First-principles data

compound, symmetry, system, theory, remark, computed lowest direct band-gap energy E_dir [eV], expt.
SrMg2PAs, P4mm, -, RPBE, -, 1.787, -
ordered Ge0.125Si0.875, Pm, +1.5% shear strain between [010] and [100], PBE0@PBE, -, 1.574, -
Ge2Bi2Te5, Cm, -2% biaxial strain in the (100) plane, PBEsol, doubtful: the gap is so narrow that the bands may be crossed or inverted, 0.257, -
AgBiNCl, R3m, at 1 GPa, rev-vdW-DF2, -, 1.350, -
ZrO2, P42/nmc, -, LDA, -, 3.994, "ZrO2 (tetragonal, P42/nmc): smallest direct gap 5.87 eV (film, nanostructure, 5 nm layers in Al2O3 nanolaminate, Al2O3 absorption subtracted, optical transmission and reflection)"
Sn2Pb2SSe3, Pm, -, rev-vdW-DF2, -, 0.830, -
ordered CdSe0.5Te0.5, R3m, -, B3LYP, -, 1.228, -
CdI2, -, sheet, HSE06@PBE, -, 3.609, -